{"formula": "cubic ordered V3Ge0.5Si0.5", "sg": "No. 200", "xc": "GGA-PBEsol", "remark": "doubtful", "density of states within about 0.4 eV of the Fermi energy [states/eV per atom]": 1.119}
{"formula": "monoclinic P2SeS2", "sg": "No. 8", "xc": "optB86b-vdW", "remark": "doubtful", "density of states within about 0.4 eV of the Fermi energy [states/eV per atom]": 0.100}
{"formula": "tetragonal Cu2NF", "sg": "No. 115", "xc": "PBEsol+D3(BJ)", "density of states within about 0.4 eV of the Fermi energy [states/eV per atom]": 0.359}
{"formula": "tetragonal Ba2MnFeO6", "sg": "No. 123", "case": "F substitutional on O (FO) (next to 2 Mn), 4.17% F", "xc": "GGA-PBEsol", "density of states within about 0.4 eV of the Fermi energy [states/eV per atom]": 0.324, "spin polarization near the Fermi level [%]": 31.16, "net magnetic moment of the simulation cell (spin only) [Bohr magnetons]": 27.59, "maximum local spin moment [Bohr magnetons]": 2.776}
{"formula": "SrPt2", "sg": "Fd-3m", "case": "Ta substituting for Sr, 1 in 8", "xc": "SCAN", "density of states within about 0.4 eV of the Fermi energy [states/eV per atom]": 0.548}
{"formula": "NbSe2", "case": "sheet", "xc": "GGA-PBEsol", "density of states within about 0.4 eV of the Fermi energy [states/eV per atom]": 0.709}
{"formula": "C15 TaCo2", "sg": "No. 227", "case": "Zr substitutional on Ta (ZrTa), 1 in 8", "xc": "GGA-PBE", "density of states within about 0.4 eV of the Fermi energy [states/eV per atom]": 1.427, "spin polarization near the Fermi level [%]": -14.52, "maximum local spin moment [Bohr magnetons]": 0.409}
{"formula": "hexagonal rhenium diboride", "case": "neutral B on the Re site (BRe), 54-atom cell", "xc": "r²SCAN", "density of states within about 0.4 eV of the Fermi energy [states/eV per atom]": 0.202}
{"formula": "orthorhombic WMnCo2P2", "sg": "No. 31", "xc": "GGA-PBEsol", "density of states within about 0.4 eV of the Fermi energy [states/eV per atom]": 0.754, "spin polarization near the Fermi level [%]": 1.14, "maximum local spin moment [Bohr magnetons]": 2.539}
{"formula": "fcc elemental silver", "xc": "GGA-PBE", "density of states within about 0.4 eV of the Fermi energy [states/eV per atom]": 0.290, "arithmetic mean of the Voigt and Reuss shear moduli [GPa]": 27.97, "E_VRH [GPa]": 76.13, "elastic modulus C11 [GPa]": 111.6, "elastic modulus C12 [GPa]": 81.16, "elastic modulus C44 [GPa]": 42.02, "lab value": "shear modulus 27 GPa, Young's modulus 78 GPa, C11 122.2 GPa (single crystal), C12 89.7 GPa (fcc, single crystal, 298 K), C44 46.1 GPa (A1, single crystal, 298 K, adiabatic)"}
{"formula": "Li5Sn2", "sg": "R-3m", "case": "neutral Sn vacancy, 28-atom cell", "xc": "PBE+D3(BJ)", "density of states within about 0.4 eV of the Fermi energy [states/eV per atom]": 0.228}
{"formula": "trigonal TiTaNbC3", "sg": "No. 156", "xc": "PW91", "density of states within about 0.4 eV of the Fermi energy [states/eV per atom]": 0.325}